DFT results

Within r²SCAN, V3CrSi8 (C222) is found to have an incompressibility of 182 GPa.
Mg4Ti4B6O5 (P-3m1) was studied in GGA-PBE, where its incompressibility equals 197 GPa.
Within r²SCAN, W3CoB (Cmcm, orthorhombic) is found to have an incompressibility of 288 GPa.
CaGaAl (P-6m2, hexagonal) was studied in r²SCAN, where its incompressibility equals 38 GPa.
Within r²SCAN, LaRhSb (Pnma, orthorhombic) is found to have an incompressibility of 98 GPa.
Cu4TiS4 (I-42m) was studied in r²SCAN, where its incompressibility equals 74 GPa.
Within r²SCAN, Ti3V3Ge2B (P-62m, hexagonal) is found to have an incompressibility of 154 GPa.
Cs6AlSb3 (P2_1/m, monoclinic) was studied in r2SCAN+rVV10, where its incompressibility equals 15 GPa.